Task: estimate the MACE-MPA-0 (machine-learned potential) result for a neutral Nb vacancy in Ta3Nb2C5 (C2/m) (30-atom cell, from the pure elements).
Answer: formation energy 3.89 eV

Task: estimate the MS2 result for the P_Ga (q = 0) defect in GaInPAs (I212121) (32-atom cell, μi = μi(pure element)) (remark: doubtful: it includes the strain energy of another functional's geometry).
Answer: formation energy 2.59 eV

Task: estimate the PBEsol result for a neutral Au vacancy in Pt7Au (Fm-3m) (32-atom cell, Au-rich).
Answer: formation energy 0.48 eV

Q: What does PBE+D3(BJ) give for a neutral Te-on-W antisite (next to 6 S) in WSTe (P-6m2) (24-atom cell, from the pure elements)?
A: The formation energy is 4.54 eV.

Task: estimate the SevenNet-0+D3(BJ) (machine-learned potential) result for the W_i (q = 0) defect in Mo3WS3Se5 (P3m1) (36-atom cell, μi = μi(pure element)) (remark: doubtful: the cells may differ in a second way, such as a distortion that only some of them made, so their differences needn't come from the stated change).
Answer: formation energy 3.03 eV

Task: estimate the MACE-MPA-0 (machine-learned potential) result for the v_N (q = 0) defect (next to 3 Hf and 3 Nb) in Nb4ZrHf3N8 (P-6m2) (32-atom cell, μi = μi(pure element)).
Answer: formation energy 2.33 eV

Task: estimate the PET-OMat-S (machine-learned potential) result for the v_Ge (q = 0) defect (site 2 of 2) in 4H-Ge (32-atom cell, μi = μi(pure element)).
Answer: formation energy 2.38 eV

Task: estimate the LDA result for the Zn_Sc (q = 0) defect in AlZnScO4 (Imma) (28-atom cell, μi = μi(pure element)).
Answer: formation energy 6.84 eV